r²SCAN gives orthorhombic La3CoSi2 [Pnma, no. 62] an electrons per atom (filled shells, Si 3p) of 3.0 and a band centre from the Fermi level (filled shells, Si 3p) of -1.87 eV.
r²SCAN+rVV10 predicts that monoclinic C10H6Cu2N4 [C2/c, no. 15] has an electrons per atom (filled shells, H 1s) of 0.7 and a band centre from the valence band top (filled shells, H 1s) of -6.78 eV.
r²SCAN+rVV10 gives Nb3Te5 [P1] an electrons per atom (filled shells, Nb 4d) of 4.4, a band centre from the Fermi level (filled shells, Nb 4d) of -2.58 eV, an electrons per atom (filled shells, Te 5s) of 1.7, a band centre from the Fermi level (filled shells, Te 5s) of -11.80 eV, an electrons per atom (filled shells, Te 5p) of 4.2 and a band centre from the Fermi level (filled shells, Te 5p) of -3.51 eV.
r²SCAN gives ZnMoO4 [C2/m] an electrons per atom (filled shells, Zn 3d) of 9.9, a band centre from the valence band top (filled shells, Zn 3d) of -3.85 eV, an electrons per atom (filled shells, Mo 4d) of 3.4, a band centre from the valence band top (filled shells, Mo 4d) of -3.79 eV, an electrons per atom (filled shells, O 2p) of 4.9 and a band centre from the valence band top (filled shells, O 2p) of -2.29 eV.
r²SCAN predicts that monoclinic BaLa3Au4 [Pm, no. 6] has an electrons per atom (filled shells, Ba 5p) of 5.9, a band centre from the Fermi level (filled shells, Ba 5p) of -13.89 eV, an electrons per atom (filled shells, La 5d) of 2.3, a band centre from the Fermi level (filled shells, La 5d) of -2.17 eV, an electrons per atom (filled shells, La 4f) of 0.2 and a band centre from the Fermi level (filled shells, La 4f) of -2.30 eV.
r²SCAN predicts that orthorhombic AgGa [Pmmn, no. 59] has an electrons per atom (filled shells, Ag 4d) of 9.8, a band centre from the Fermi level (filled shells, Ag 4d) of -5.42 eV, an electrons per atom (filled shells, Ga 4s) of 1.3, a band centre from the Fermi level (filled shells, Ga 4s) of -6.01 eV, an electrons per atom (filled shells, Ga 4p) of 2.2 and a band centre from the Fermi level (filled shells, Ga 4p) of -4.05 eV.
r²SCAN gives orthorhombic HfPt [Pnma, no. 62] an electrons per atom (filled shells, Hf 5d) of 2.9, a band centre from the Fermi level (filled shells, Hf 5d) of -2.98 eV, an electrons per atom (filled shells, Pt 5d) of 8.8 and a band centre from the Fermi level (filled shells, Pt 5d) of -4.22 eV.
r²SCAN predicts that triclinic Ag2PdSnF8 [P-1, no. 2] has an electrons per atom (filled shells, Sn 5p) of 0.7, a band centre from the valence band top (filled shells, Sn 5p) of -6.18 eV, an electrons per atom (filled shells, F 2p) of 5.6 and a band centre from the valence band top (filled shells, F 2p) of -4.70 eV.
r²SCAN+U predicts that monoclinic AgCuO2 [P2/m, no. 10] has an electrons per atom (filled shells, Ag 4d) of 9.5, a band centre from the Fermi level (filled shells, Ag 4d) of -3.97 eV, an electrons per atom (filled shells, Cu 3d) of 9.2, a band centre from the Fermi level (filled shells, Cu 3d) of -4.32 eV, an electrons per atom (filled shells, O 2p) of 5.0 and a band centre from the Fermi level (filled shells, O 2p) of -4.16 eV.
r²SCAN predicts that tetragonal NbMn2Ga5 [I4/mmm, no. 139] has an electrons per atom (filled shells, Ga 4p) of 2.2 and a band centre from the Fermi level (filled shells, Ga 4p) of -4.49 eV.
r²SCAN gives monoclinic LaBiO3 [C2/c, no. 15] an electrons per atom (filled shells, La 5d) of 1.1, a band centre from the valence band top (filled shells, La 5d) of -2.08 eV, an electrons per atom (filled shells, La 4f) of 0.2, a band centre from the valence band top (filled shells, La 4f) of -1.06 eV, an electrons per atom (filled shells, Bi 6s) of 1.6 and a band centre from the valence band top (filled shells, Bi 6s) of -7.80 eV.
r²SCAN gives monoclinic Ba2AuGa [P21/m, no. 11] an electrons per atom (filled shells, Ba 5p) of 6.0, a band centre from the Fermi level (filled shells, Ba 5p) of -14.29 eV, an electrons per atom (filled shells, Au 5d) of 9.7, a band centre from the Fermi level (filled shells, Au 5d) of -4.68 eV, an electrons per atom (filled shells, Ga 4s) of 1.6 and a band centre from the Fermi level (filled shells, Ga 4s) of -5.82 eV.
r²SCAN predicts that trigonal TiPd2Zn2In [P-3m1, no. 164] has an electrons per atom (filled shells, Ti 3d) of 3.0, a band centre from the Fermi level (filled shells, Ti 3d) of -1.63 eV, an electrons per atom (filled shells, Pd 4d) of 9.4, a band centre from the Fermi level (filled shells, Pd 4d) of -3.39 eV, an electrons per atom (filled shells, Zn 3d) of 10 and a band centre from the Fermi level (filled shells, Zn 3d) of -7.45 eV.
r²SCAN+rVV10 predicts that triclinic C14H9Cl2N [P-1, no. 2] has an electrons per atom (filled shells, Cl 3p) of 5.1 and a band centre from the valence band top (filled shells, Cl 3p) of -3.22 eV.
r²SCAN gives rhombohedral KNa(BH4)2 [R-3m, no. 166] an electrons per atom (filled shells, K 3p) of 6.0, a band centre from the valence band top (filled shells, K 3p) of -10.94 eV, an electrons per atom (filled shells, B 2p) of 2.9, a band centre from the valence band top (filled shells, B 2p) of -0.81 eV, an electrons per atom (filled shells, H 1s) of 1.0 and a band centre from the valence band top (filled shells, H 1s) of -1.99 eV.
r²SCAN gives La2Ni4RhSb3 [P-4m2] an electrons per atom (filled shells, Rh 4d) of 8.5, a band centre from the Fermi level (filled shells, Rh 4d) of -2.05 eV, an electrons per atom (filled shells, Sb 5s) of 1.5, a band centre from the Fermi level (filled shells, Sb 5s) of -10.20 eV, an electrons per atom (filled shells, Sb 5p) of 3.6 and a band centre from the Fermi level (filled shells, Sb 5p) of -3.75 eV.
r²SCAN gives tetragonal TaCuZn2 [P4mm, no. 99] an electrons per atom (filled shells, Ta 5d) of 4.4, a band centre from the Fermi level (filled shells, Ta 5d) of -2.14 eV, an electrons per atom (filled shells, Cu 3d) of 9.7, a band centre from the Fermi level (filled shells, Cu 3d) of -3.42 eV, an electrons per atom (filled shells, Zn 3d) of 10 and a band centre from the Fermi level (filled shells, Zn 3d) of -7.66 eV.
r²SCAN predicts that monoclinic InAlF4 [C2/c, no. 15] has an electrons per atom (filled shells, In 5s) of 1.7, a band centre from the valence band top (filled shells, In 5s) of -1.91 eV, an electrons per atom (filled shells, In 5p) of 0.6, a band centre from the valence band top (filled shells, In 5p) of -4.33 eV, an electrons per atom (filled shells, Al 3p) of 0.5 and a band centre from the valence band top (filled shells, Al 3p) of -6.86 eV.
r²SCAN predicts that tetragonal Y2InSn2 [P4/mbm, no. 127] has an electrons per atom (filled shells, Y 4d) of 2.1, a band centre from the Fermi level (filled shells, Y 4d) of -2.24 eV, an electrons per atom (filled shells, In 5s) of 1.2, a band centre from the Fermi level (filled shells, In 5s) of -5.41 eV, an electrons per atom (filled shells, In 5p) of 2.1 and a band centre from the Fermi level (filled shells, In 5p) of -3.14 eV.
r²SCAN+U predicts that monoclinic Bi3MnO7 [Pm, no. 6] has an electrons per atom (filled shells, O 2p) of 5.0 and a band centre from the valence band top (filled shells, O 2p) of -2.94 eV.
r²SCAN predicts that filled β-Mn-type Mo3Ni2N has an electrons per atom (filled shells, Mo 4d) of 5.0, a band centre from the Fermi level (filled shells, Mo 4d) of -3.06 eV, an electrons per atom (filled shells, Ni 3d) of 8.8, a band centre from the Fermi level (filled shells, Ni 3d) of -2.01 eV, an electrons per atom (filled shells, N 2p) of 4.0 and a band centre from the Fermi level (filled shells, N 2p) of -6.61 eV.
r²SCAN gives monoclinic MgTh8S17 [C2/m, no. 12] an electrons per atom (filled shells, Th 6d) of 2.2, an electrons per atom (filled shells, Th 5f) of 0.6, a band centre from the valence band top (filled shells, Th 5f) of -1.78 eV, an electrons per atom (filled shells, S 3p) of 4.6 and a band centre from the valence band top (filled shells, S 3p) of -2.22 eV.
r²SCAN gives orthorhombic TiRh2Al8 [Immm, no. 71] an electrons per atom (filled shells, Ti 3d) of 3.2, a band centre from the Fermi level (filled shells, Ti 3d) of -1.33 eV, an electrons per atom (filled shells, Rh 4d) of 8.5, a band centre from the Fermi level (filled shells, Rh 4d) of -3.21 eV, an electrons per atom (filled shells, Al 3p) of 2.1 and a band centre from the Fermi level (filled shells, Al 3p) of -3.81 eV.
r²SCAN predicts that triclinic YTaON2 [P-1, no. 2] has an electrons per atom (filled shells, N 2p) of 4.2 and a band centre from the valence band top (filled shells, N 2p) of -2.34 eV.